DFT results

PBEsol predicts that arsenopyrite-type FeAsSe has a mean atomic volume of 15.4 Å3/atom. r2SCAN gives Hf3ZrO8 (I-42m) a mean atomic volume of 11.0 Å3/atom.